Computed values

When orthorhombic Ti2Os3Si in Immm (temperature: 1200, phases: crystal) is calculated with r2SCAN, the mean atomic volume of the crystalline phase from first-principles MD at 1200 K is 14.27 A^3/atom.